substitutional W_Ti at the coincidence-site interface of C54-structure TiSi2(001) with the (0001) surface of Ru (area per solute atom 0.79 nm², surface unit cell ratio 1:3, rotation angle 29.9°, Ru strain 2% and 1.4%, axis convention a < b < c) was studied in r2SCAN (remark: not checked against measurements; an idealized interface, with no sites tried inside the Ru), where its segregation energy from a substitutional site in bulk TiSi2 (negative if bound) (most stable site) equals 0.10 eV.